crystal & space group & system & functional & remark & result \\
\hline
NiPt2Ag & P4/mmm & - & r²SCAN+SOC & - & magnetic anisotropy constant -6.45 MJ/m³; magnetic anisotropy energy -2.4 meV per magnetic atom \\
Li8Nb2O9 & P-1 & O vacancy, site 2i at 0.42 0.36 0.06 & r²SCAN with HSE06 band edges & further charges may be stable & transition level below conduction band (+2/+1) 1.08 eV; transition level below conduction band (+1/0) 0.54 eV \\
AgMgP$_2$O$_7$ & C2 & - & r2SCAN meta-GGA & - & rms displacement along one axis at 0 K (Ag) 0.041 Å; rms displacement along one axis at 0 K (Mg) 0.052 Å; rms displacement along one axis at 0 K (P) 0.040 Å; rms displacement along one axis at 0 K (O) 0.058 Å \\
Mg2Mo3O8 & P63mc & Re on Mo's site & r²SCAN with HSE06 band edges & further charges may be stable & transition level above valence band (+1/0) 1.69 eV; transition level below conduction band (+1/0) 1.29 eV \\